Simulation summary

compound & space group & case & method & magnetic moment of K [μB] & relaxation volume [Å³] & shortest K-Cu distance [Å] & shortest K-Al distance [Å] \\
\hline
CuAl2 & I4/mcm & K on Al's site & r2SCAN & 0 & 19.5 & 2.87 & 2.95 \\